DFT results

monoclinic Al₅GaAs₅P (Cm)
functional: PBE
density: 4.589 g/cm³
mean distance to the nearest neighbour: 2.599 Å
lattice constant a: 13.64 Å
lattice constant b: 3.740 Å
lattice constant c: 8.925 Å
β of the conventional cell: 104.0 °